{"compound": "LaPdSi", "space_group": "#187", "system": "-2.4% [11̄00] uniaxial strain", "method": "HSE06", "DOS within ~0.2 eV of EF [states/eV per atom]": 0.504, "mean Fermi speed [10⁵ m/s]": 5.560, "elastic strain energy [meV atom⁻¹]": 3.447, "uniaxial stress σ (positive in tension) [GPa]": -1.804}
{"compound": "Ag", "space_group": "#225", "method": "r²SCAN+D4", "DOS within ~0.2 eV of EF [states/eV per atom]": 0.255, "mean Fermi speed [10⁵ m/s]": 14.79, "direction-averaged ωp [eV]": 9.366, "directionally averaged resistivity–mean free path product [10⁻¹⁶ Ω m²]": 8.453, "lab value": "plasma energy 9.2 eV (Drude fit with constant interband permittivity)"}
{"compound": "GeSeS", "space_group": "#10", "system": "cell parameters taken from SiSeS", "method": "r²SCAN+SOC", "DOS within ~0.2 eV of EF [states/eV per atom]": 0.092}
{"compound": "Sn₂Se₃", "space_group": "#166", "method": "LDA (VWN)", "DOS within ~0.2 eV of EF [states/eV per atom]": 0.400}
{"compound": "Ir2ZnAl", "space_group": "P4/mmm", "method": "r2SCAN", "DOS within ~0.2 eV of EF [states/eV per atom]": 0.222, "mean Fermi speed [10⁵ m/s]": 9.741}
{"compound": "Sr2TiNbO6", "space_group": "I4/m", "method": "vdW-DF2", "DOS within ~0.2 eV of EF [states/eV per atom]": 0.229}
{"compound": "Mg2BiN", "space_group": "R-3m", "method": "LDA", "DOS within ~0.2 eV of EF [states/eV per atom]": 0.123}
{"compound": "La₂Co₂PbSi", "space_group": "#99", "method": "PBEsol+SOC", "DOS within ~0.2 eV of EF [states/eV per atom]": 0.928, "maximum site-projected spin moment [μB]": 0.873, "largest magnitude of the atomic orbital moment μL [μB]": 0.065}
{"compound": "Sc₃CoIn₂", "space_group": "#123", "system": "under biaxial strain of -1.2% in the (110) plane", "method": "LDA", "remark": "doubtful", "DOS within ~0.2 eV of EF [states/eV per atom]": 0.717}
{"compound": "Rb2NaMgF6", "space_group": "Fm-3m", "method": "AM05", "remark": "doubtful: the average over energy may be far from the value at the Fermi level itself, and can even change the other way", "DOS within ~0.2 eV of EF [states/eV per atom]": 1.612}
{"compound": "BaZnGa3", "space_group": "I4mm", "method": "PBEsol", "DOS within ~0.2 eV of EF [states/eV per atom]": 0.383, "Hill shear modulus [GPa]": 35.24, "VRH Young's modulus [GPa]": 86.94, "elastic tensor component C11 [GPa]": 91.93, "elastic tensor component C12 [GPa]": 26.52, "elastic tensor component C13 [GPa]": 40.90}
{"compound": "infinite-layer BaCuO₂", "method": "PBEsol", "DOS within ~0.2 eV of EF [states/eV per atom]": 0.209, "mean Fermi speed [10⁵ m/s]": 5.989}